* In3NP2 [Imm2]: r2SCAN meta-GGA volumetric mass density 5.315 g/cc, average nearest-neighbor distance 2.307 Å, cell length a 3.954 Å, b-axis length 11.95 Å, c-axis length 5.557 Å, average distance from the In site to the atoms in its nearest-neighbour shell 2.223 Å
* Cd2BrCl5 [C2]: GGA-PBEsol volumetric mass density 2.996 g/cc, average nearest-neighbor distance 2.436 Å, cell length a 11.78 Å, b-axis length 6.103 Å, c-axis length 8.809 Å, conventional-cell β 122.5 deg
* CaCrOSe [#31]: GGA-PBEsol volumetric mass density 4.355 g/cc, average nearest-neighbor distance 2.111 Å, cell length a 3.733 Å, b-axis length 6.384 Å, c-axis length 11.97 Å, avg. NN distance at the Se site (3 neighbors) 2.456 Å
* ZrFe5 [#216]: r2SCAN meta-GGA volumetric mass density 7.567 g/cc, average nearest-neighbor distance 2.564 Å, cell length a 6.877 Å, average distance from Fe to its 6 nearest neighbors 2.515 Å